{"formula": "IrPSe", "sg": "Pca21", "expt.": "IrPSe (pyrite type, P213): density 10.3 g/cm³ (298 K, ordered, X-ray density)", "xc": "HSE06+D3", "calculated minimum direct band gap [eV]": 2.98, "calculated band gap with SOC [eV]": 2.01, "D_calc [g cm⁻³]": 10.61, "energy above the lowest-energy combination of other phases [meV/atom]": -183}
{"formula": "CoSnF6", "sg": "R-3", "xc": "PBE", "D_calc [g cm⁻³]": 4.14, "energy above the lowest-energy combination of other phases [meV/atom]": -73, "cohesion energy [eV atom⁻¹]": 4.08}
{"formula": "RbAuSe2", "sg": "P2/m", "xc": "r²SCAN+rVV10", "heat of formation [eV atom⁻¹]": -0.64}
{"formula": "LaPdSb", "sg": "P63/mmc", "xc": "r²SCAN", "average volume per atom [Å3/atom]": 25.6}
{"formula": "cubic Laves phase CaPt2", "xc": "PBE", "net magnetization [Bohr magnetons per atom]": 0.00}
{"formula": "ZnTiS2Cl2", "sg": "P-3m1", "xc": "HSEsol", "calculated energy gap [eV]": 0.90}
{"formula": "Na2Ba2Au12Ga3", "sg": "C2/m", "xc": "r²SCAN", "D_calc [g cm⁻³]": 12.41, "cohesion energy [eV atom⁻¹]": 3.34, "total DOS at the Fermi energy [per eV per atom]": 0.35}
{"formula": "BaHfCl6", "sg": "R-3", "xc": "PBE", "heat of formation [eV atom⁻¹]": -2.15}